{"formula": "fifth transition state in the aqueous cleavage of the Si-N bond of Si(NH2)(OH)2-N(SiH3)2 (a cluster model of silicon nitride) by two HF", "case": "3 further explicit waters, etchant at 1 mol/L, its parts already together, associative path; at this point: Si-N breaks", "xc": "ωB97M-V/SMD//B3LYP-D4", "central Si atomic charge (IAO) [e]": 1.95, "net atomic charge of the leaving N from IAO population analysis [e]": -1.18}